Mg₅HgSSe₅ [Cm] was studied in PBEsol, where its mean interatomic distance between selenium and its 4 nearest neighbouring atoms equals 2.584 Å.